DFT results

The band of the bend of OH bonded to Ta (mixed with the motion of the slab's own bonds; the 2nd highest in wavenumber of 3 such; 3 modes per cell) at the reacting site before the step Ta-O-H* + HfCl4 → Ta-O-HfCl3* + HCl (earlier: TaCl5 binds at O-H and loses Cl as HCl, then H2O replaces the grafted group's Cl with OH, releasing HCl (four times)) on low-cristobalite SiO₂(101) (single-silanol coverage: 4.9 nm⁻²) (1.6 nm² surface cell) was studied in r²SCAN+rVV10 (remark: not checked against measurements; less sure, as it couples to atoms that were held), where its infrared intensity (per cell, field normal to the surface) equals 60 km/mol.